Within HISS + transition-state theory with r2SCAN prefactors, hydrogen interstitial (H_i) in amorphous In2O3 (180-atom supercell, sample 6) (remark: a learned potential made the glass; the activation energy is too high, to judge by measurements; the highest saddle's energy is only estimated) is found to have an activation energy of the defect's diffusivity (charge +1, 100 to 400 °C) of 1.43 eV and a log10 of the diffusivity's Arrhenius prefactor in cm²/s (charge +1, 100 to 400 °C) of -0.9.
Within HSE06 + transition-state theory with r2SCAN prefactors, low-density a-InGaZnO4 containing one V_O, ρ = 5.24 g cm⁻³ (168-atom supercell, sample 8) (remark: a learned potential made the glass; not checked against measurements) is found to have an activation energy of the defect's diffusivity (charge +2, 100 to 400 °C) of 1.71 eV and a log10 of the diffusivity's Arrhenius prefactor in cm²/s (charge +2, 100 to 400 °C) of -1.1.
interstitial hydrogen in amorphous indium gallium zinc oxide (In:Ga:Zn = 1:1:4) (156-atom supercell, sample 6) was studied in HSE06 (relaxed in HSE06) + transition-state theory with r2SCAN prefactors (remark: a learned potential made the glass; the activation energy is too high, to judge by measurements), where its activation energy of the defect's diffusivity (charge +1, 100 to 400 °C) equals 1.21 eV and its log10 of the diffusivity's Arrhenius prefactor in cm²/s (charge +1, 100 to 400 °C) equals -0.8.
oxygen vacancy in amorphous In–Ga–O (In:Ga = 2:1) (180-atom supercell, sample 8) was studied in HSE06 (relaxed in HSE06) + transition-state theory with r2SCAN prefactors (remark: a learned potential made the glass; not checked against measurements; the highest saddle's energy is only estimated), where its activation energy of the defect's diffusivity (charge +2, 100 to 400 °C) equals 1.22 eV and its log10 of the diffusivity's Arrhenius prefactor in cm²/s (charge +2, 100 to 400 °C) equals -1.4.
oxygen vacancy in amorphous In–Ga–Zn–O (In:Ga:Zn = 2:1:3) (162-atom supercell, sample 5) was studied in DD-PBE0 + transition-state theory with r2SCAN prefactors (remark: a learned potential made the glass; not checked against measurements), where its activation energy of the defect's diffusivity (charge +2, 100 to 400 °C) equals 1.37 eV and its log10 of the diffusivity's Arrhenius prefactor in cm²/s (charge +2, 100 to 400 °C) equals -2.4.
oxygen vacancy in amorphous In–Ga–O (In:Ga = 1:2) (180-atom supercell, sample 6) was studied in HISS + transition-state theory with r2SCAN prefactors (remark: a learned potential made the glass; not checked against measurements; the highest saddle's energy is only estimated; corrected for the glass's own relaxation), where its activation energy of the defect's diffusivity (charge +2, 100 to 400 °C) equals 1.83 eV and its log10 of the diffusivity's Arrhenius prefactor in cm²/s (charge +2, 100 to 400 °C) equals -0.4.
oxygen vacancy in amorphous In–Zn–O (In:Zn = 2:1) (mean value over samples) was studied in HSE06 + transition-state theory with r2SCAN prefactors (remark: a learned potential made the glass; not checked against measurements), where its activation energy of the defect's diffusivity (charge +2, 100 to 400 °C) equals 1.13 eV.
oxygen vacancy in amorphous In–Ga–Zn–O (In:Ga:Zn = 5:1:3) (168-atom supercell, sample 6) was studied in DD-PBE0 + transition-state theory with r2SCAN prefactors (remark: a learned potential made the glass; not checked against measurements), where its activation energy of the defect's diffusivity (charge +2, 100 to 400 °C) equals 1.31 eV and its log10 of the diffusivity's Arrhenius prefactor in cm²/s (charge +2, 100 to 400 °C) equals 0.1.
Within HISS + transition-state theory with r2SCAN prefactors, oxygen vacancy in amorphous In–Ga–O (In:Ga = 1:1) (180-atom supercell, sample 2) (remark: a learned potential made the glass; not checked against measurements; corrected for the glass's own relaxation) is found to have an activation energy of the defect's diffusivity (charge +2, 100 to 400 °C) of 1.40 eV and a log10 of the diffusivity's Arrhenius prefactor in cm²/s (charge +2, 100 to 400 °C) of -0.9.
an O vacancy in amorphous In-Zn oxide (In:Zn = 5:1) (mean over samples) was studied in DD-PBE0 + transition-state theory with r2SCAN prefactors (remark: a learned potential made the glass; not checked against measurements), where its activation energy of the defect's diffusivity (charge +2, 100 to 400 °C) equals 1.15 eV.
Within HISS + transition-state theory with r2SCAN prefactors, interstitial H in amorphous In-Zn oxide (In:Zn = 1:5) (mean over samples) (remark: a learned potential made the glass; the activation energy is too high, to judge by measurements) is found to have an activation energy of the defect's diffusivity (charge +1, 100 to 400 °C) of 1.21 eV.
Within HSE06 + transition-state theory with r2SCAN prefactors, interstitial hydrogen in amorphous indium gallium zinc oxide (In:Ga:Zn = 3:2:1) (mean value over samples) (remark: a learned potential made the glass; the activation energy is too high, to judge by measurements) is found to have an activation energy of the defect's diffusivity (charge +1, 100 to 400 °C) of 1.18 eV.
Within r2SCAN + transition-state theory, oxygen vacancy in amorphous In–Ga–Zn–O (In:Ga:Zn = 1:3:6) (154-atom supercell, sample 1) (remark: a learned potential made the glass; not checked against measurements) is found to have an activation energy of the defect's diffusivity (charge +2, 100 to 400 °C) of 1.48 eV and a log10 of the diffusivity's Arrhenius prefactor in cm²/s (charge +2, 100 to 400 °C) of -0.6.
Within HISS + transition-state theory with r2SCAN prefactors, H_i in a-Ga-Zn-O (Ga:Zn = 1:2) (156-atom supercell, sample 6) (remark: a learned potential made the glass; the activation energy is too high, to judge by measurements; a lower path may be missing) is found to have an activation energy of the defect's diffusivity (charge +1, 100 to 400 °C) of 1.27 eV and a log10 of the diffusivity's Arrhenius prefactor in cm²/s (charge +1, 100 to 400 °C) of -1.0.
Within HSE06 + transition-state theory with r2SCAN prefactors, H_i in a-In-Zn-O (In:Zn = 1:3) (mean value over samples) (remark: a learned potential made the glass; the activation energy is too high, to judge by measurements) is found to have an activation energy of the defect's diffusivity (charge +1, 100 to 400 °C) of 1.33 eV.
Within HSE06 + transition-state theory with r2SCAN prefactors, oxygen vacancy in amorphous In–Ga–Zn–O (In:Ga:Zn = 4:1:1) (mean value over samples) (remark: a learned potential made the glass; not checked against measurements) is found to have an activation energy of the defect's diffusivity (charge +2, 100 to 400 °C) of 1.36 eV.